{"compound": "wurtzite GaN", "space_group": "P63mc", "system": "Ca on Ga's site next to Sn on Ga's site, in its lowest form at each charge", "method": "HSEsol", "remark": "not checked against measurements", "lowest eigenvalue of the elastic dipole tensor in charge state 0 (positive for lattice expansion) [eV]": 17.7, "intermediate eigenvalue of the elastic dipole tensor in charge state 0 (positive for lattice expansion) [eV]": 23.8, "largest principal value of the elastic dipole tensor in charge state 0 (positive for lattice expansion) [eV]": 24.0}
{"compound": "In-Zn-O in the amorphous phase (In:Zn at. ratio 2:1)", "system": "O atom (bonded to 3 In and 1 Zn; 2.99 Å from the defect) at an O vacancy with one H 3.1 Å away (charge -1; as H on metal; the missing O was bonded to 3 In; the metals nearest to the vacant site are In at 1.5 Å, In at 2.1 Å, In at 2.4 Å, Zn at 2.4 Å and In at 3.6 Å)", "method": "DFT-r2SCAN", "remark": "such values missed their lab check; a learned potential made the glass; it may ionize in a larger cell; metals trap two of the electrons, and in HSE06 such forms are almost never as stable as charge +1; includes a lasting rearrangement of the glass", "¹⁷O quadrupole coupling C_Q (eQV_zz/h) [MHz]": 2.24, "quadrupole asymmetry parameter η": 0.24}
{"compound": "clean (001) surface of Si0.5Ge0.5, 2×1-reconstructed", "system": "band of the rock of SiH3 bonded to Si (2 modes per cell) at the reacting site after the step Si2H6(g) → Si2H5* + H* (at the two atoms of one dimer (bare Si and bare Si)), cell area 2.5 nm²", "method": "DFT-PBEsol", "remark": "not checked against measurements; the product may have lower forms", "out-of-plane IR intensity per cell [km/mol]": 6.3}
{"compound": "the reaction SiH2Cl2* → SiH2Cl* + Cl* on Si-terminated tetragonal WSi2(112) precovered with 4.8 CH3 per nm²", "system": "1.24 nm² cell", "method": "harmonic transition-state theory on RPBE//rev-vdW-DF2", "remark": "the barrier may be too high, as the path starts above the reactants' lowest state; the layer rearranges into a higher form than its reference, and a lower one may exist; the reactant is unbound in this method, so this means little", "200 °C forward rate constant, log10(k/s⁻¹)": -13.7, "300 °C forward rate constant, log10(k/s⁻¹)": -9.2, "400 °C forward rate constant, log10(k/s⁻¹)": -6.1}